Calculated properties

monoclinic Ba2ZnNAs in P21/m, Al_Zn, 1 in 8 | r2SCAN+D3(BJ) (remark: doubtful) | net spin magnetization integrated over the cell: 0.246 Bohr magnetons | max. atomic spin moment m_s: 0.006 Bohr magnetons
cubic ScCo4Au in F-43m, Zn_Au, 1 in 4 | PBEsol+DMFT | largest local d moment surviving at long times in the paramagnet: 0.777 Bohr magnetons | maximum short-time (τ = 0) d-shell moment: 1.575 Bohr magnetons
rhombohedral CuSiAsS in R3m, (11-20) surface plane, 5.6 Å film | r2SCAN | average nearest-neighbor distance: 2.212 angstrom | extent of the slab's atomic coordinates along the surface normal: 4.221 angstrom | shortest interatomic contact: 2.093 angstrom
hexagonal SrMg5 in P6/mmm, Ca_Sr, 1 in 12 | PBEsol | density of states within about 0.4 eV of the Fermi energy: 0.591 states/eV per atom